{"formula": "LaTi2AlO6", "sg": "Cm", "case": "on the lattice of LaTi2SbO6", "xc": "PBEsol", "density of states within about 0.2 eV of the Fermi level [states/eV per atom]": 0.246}
{"formula": "AgAu4Al", "sg": "P-6m2", "case": "on the lattice of AgAu4In", "xc": "revTPSS", "density of states within about 0.2 eV of the Fermi level [states/eV per atom]": 0.295}
{"formula": "Ti₂Au₃In₃ intermetallic", "sg": "Amm2", "case": "at a pressure of 6 GPa", "xc": "r²SCAN", "density of states within about 0.2 eV of the Fermi level [states/eV per atom]": 0.567}
{"formula": "CoFe intermetallic", "sg": "Pm3̄m", "xc": "PBEsol", "density of states within about 0.2 eV of the Fermi level [states/eV per atom]": 0.768, "mean Fermi velocity [10⁵ m/s]": 3.690, "spin polarisation near the Fermi level [%]": -59.72, "largest spin moment on one atom [μB]": 2.674, "experimental value": "ordered moment = 3.05 μB (ordered CsCl type, for Fe, approximate)"}